Computed values

short-circuited Rh/o-Hf0.5Zr0.5O2/Rh heterostructure (polar Pca2_1 phase, all layers (111)-oriented), 6 cation planes thick, ordered alloy, fcc Rh strained to fit the film, abrupt single-domain model, polarization counted from cubic fluorite, with 1/2 F added for each outermost cation at its top interface, polarized away from the top interface by PBEsol with a finer k-mesh on r2SCAN+rVV10 geometries (remark: the same calculation in HSE06 missed its lab check) → electron Schottky barrier height with polarization pointing away from the interface 1.85 eV, conduction-band offset from the electrode Fermi level (P toward the interface) 1.92 eV, hole barrier height for polarization directed away from the interface 2.20 eV, hole barrier height for polarization directed toward the interface 2.12 eV
short-circuited Ir/o-Hf0.5Zr0.5O2/Ir heterostructure (polar Pca2_1 phase, all layers (111)-oriented), 6 cation planes thick, ordered alloy, fcc Ir strained to fit the film, abrupt single-domain model, polarization counted from cubic fluorite, with 1 O removed for each outermost cation at its top interface, polarized away from the top interface by PBEsol on r2SCAN+rVV10 geometries (remark: the same calculation in HSE06 missed its lab check) → electron Schottky barrier height with polarization pointing away from the interface 1.39 eV, conduction-band offset from the electrode Fermi level (P toward the interface) 1.88 eV, hole barrier height for polarization directed away from the interface 2.62 eV, hole barrier height for polarization directed toward the interface 2.13 eV
shorted metal-ferroelectric-metal structure of Pca2_1 HfO2(001) with Pd(111) as top and bottom electrodes, MFM stack with abrupt interfaces, single-domain FE of 8 cation layers, FCC palladium strained to the FE lattice, P counted from nonpolar cubic fluorite by HSE06 band edges on the r2SCAN+rVV10 line-up (remark: this method missed its lab check; the electrode is strained by up to 5.3%; an electrode reconstructed) → electron Schottky barrier height with polarization pointing away from the interface 3.10 eV, conduction-band offset from the electrode Fermi level (P toward the interface) 3.85 eV, hole barrier height for polarization directed away from the interface 3.07 eV, hole barrier height for polarization directed toward the interface 2.33 eV
shorted metal-ferroelectric-metal structure of Pca2_1 Hf0.5Zr0.5O2(001) with W(110) as top and bottom electrodes, 8 cation planes thick, ordered alloy, bcc W strained to fit the film, abrupt single-domain model, polarization counted from cubic fluorite, with Ti in place of all the outermost cations at its top interface, polarized toward the top interface by PBEsol on r2SCAN+rVV10 geometries (remark: the same calculation in HSE06 missed its lab check) → conduction-band offset from the electrode Fermi level (P toward the interface) 1.86 eV